Simulation summary

LaNi3In6 (Pmmn)
functional: r2SCAN meta-GGA
elastic stiffness C44: 35.2 GPa
elastic stiffness C55: 48.0 GPa
elastic stiffness C66: 60.0 GPa